Calculations on a 2D form of MoWSeTe3 with WC (remark: doubtful) yield an ionization potential of 5.1 eV.

With r²SCAN, we obtain for Cu substituting for Mn in Sc2MnTiO6 (R3) (1 in 4) (remark: doubtful: the moment doesn't fit the electron count, so bands are partly filled on this k-mesh) a net spin moment of the cell of 14.49 μB and a largest spin moment on one atom of 4.048 μB.

Calculations on a (010)-oriented surface of CuHf2Ge (#11) (5.6 Å thick layer) with r²SCAN yield a work function of 3.9 eV.

With r²SCAN, we obtain for Zn3Pd2Ti (#99) a lattice constant a of 3.181 Å, a lattice constant c of 8.604 Å, a density of 8.713 g/cm³, a mean distance to the nearest neighbour of 2.650 Å and a shortest distance between two atoms of 2.637 Å.

With HISS+SOC, we obtain for a 2D form of Bi2PbS4 (#166) (1L) an ionization potential of 6.9 eV.

With r²SCAN, we obtain for the La_Nb defect in NbKO3 (#6) (1-in-6 replacement) a lattice constant a of 4.294 Å, a lattice constant b of 4.025 Å, a lattice constant c of 4.166 Å, a mean distance from the doped site to its 6 nearest neighbours of 2.354 Å and a change in volume per atom of 10.66 %.

With PET-MAD-S 1.6 (machine-learned potential), we obtain for the (11-20) surface of MgLaAu2Zn2 (P-3m1) (6.7 Å film) a surface energy of 1.1 J/m².

Calculations on the Mn_Co defect (site 1 of 3) in Co5Hf2B4 (#69) (1-in-15 replacement) with HSE06 yield a substitution energy of 1.7 eV.

Calculations on a (110)-oriented surface of La5CS4 (#87) (12.9 Å thick layer) with r2SCAN+SOC (remark: doubtful: it includes the strain energy of another functional's geometry) yield a surface energy of 0.8 J/m².

Calculations on Sr4Sb3 (#220) with HSEsol+SOC yield a density of states within about 0.4 eV of the Fermi level of 0.615 states/eV per atom.

Calculations on the Mo_Ti defect in Nb3Ti2Ge3 (#193) (1-in-8 replacement) with r²SCAN (remark: doubtful: the cells may differ in a second way, such as a distortion that only some of them made, so their differences needn't come from the stated change) yield a density of states within about 0.4 eV of the Fermi level of 0.787 states/eV per atom.

Calculations on Cu substituting for Ag in MgY3Ag4 (P4/mmm) (1 in 16) with r²SCAN yield a density of states within about 0.4 eV of the Fermi level of 0.676 states/eV per atom.

With HSE06, we obtain for the Ga_Sn defect (site 2 of 4) in Sn4Si3Ge5 (#8) (dopant: Ga, 25%) a density of states within about 0.4 eV of the Fermi level of 0.171 states/eV per atom.

With SevenNet-l3i5 (machine-learned potential), we obtain for AlMoN2 (#156) an elastic constant C44 of 39.12 GPa, a Poisson's ratio (Hill average) of 0.379, a longitudinal speed of sound in a polycrystal of 7.405 km/s, a transverse speed of sound in a polycrystal of 3.273 km/s and an elastic Debye temperature of 486.7 K.

With HSE06, we obtain for AlSb (#216) a calculated widest gap near the Fermi level of 1.845 eV and a calculated gap between filled and empty levels of 1.845 eV. In experiments on it, the band gap is 1.6 eV (300 K).

Calculations on a (010)-oriented surface of Co3Fe2Mn (#65) (6.0 Å thick layer) with PBEsol yield a work function of 5.0 eV.